First-principles data

monoclinic hafnia, Lu_Hf-Cuᵢ complex, charge -2, atom: O with 1 Cu at 2.07 Å, 2 Hf at 2.08 to 2.10 Å, 1 Lu at 2.20 Å and 1 O at 2.52 Å, 2.1 Å from the defect by HSE06 ΔSCF on r2SCAN geometries (remark: such values missed their lab check) -> O 1s core-level shift relative to the same site in the perfect crystal -0.95 eV, O 1s core-level shift with respect to the site-averaged pristine bulk value -1.21 eV
amorphous GaZnO_x (Ga/Zn = 2/1), O atom (neighbours Ga at 1.83 Å (which has 4 O), Ga at 1.88 Å (4 O), Zn at 2.06 Å (4 O); 2.06 Å from the defect) at an O vacancy (charge +2; the missing O was bonded to 3 Ga; nearest metals Ga at 2.1 Å, Ga at 2.1 Å, Ga at 2.6 Å, Ga at 2.8 Å and Zn at 2.9 Å) by r2SCAN ΔSCF (remark: not checked against measurements; a learned potential made the glass; without the cell's charged background, about 0.2 eV higher per unit of positive charge) -> O 1s core-level binding energy shift relative to the O average in the defect-free film 0.38 eV